{"formula": "SrNi(CO3)2", "sg": "R-3", "xc": "r2SCAN+U", "net moment [μB/atom]": 0.00}